## α-Al2O3 (R-3c), La on Al's site next to interstitial H, charge 0, spin 1/2, about C1 symmetry, nucleus: Al with 6 O at 1.86 to 1.98 Å and 1 H at 1.90 Å, 1.9 Å from the atom with the most spin
DD-PBE0 on HSE06 geometries results
remark: this charge is never the stable one
quadrupole coupling eQVzz/h of ²⁷Al: 2.30 MHz
net spin on the atom (in its Voronoi cell): 0.003 electrons

## wurtzite AlN (P63mc), Mn on Al's site, charge -1, spin 5/2, about C3v symmetry, nucleus: Al with 4 N at 1.84 to 1.91 Å, 3.12 Å from the atom with the most spin, mean of 6 alike
r2SCAN on HSE06 geometries results
quadrupole coupling eQVzz/h of ²⁷Al: -4.41 MHz
net spin on the atom (in its Voronoi cell): 0.013 electrons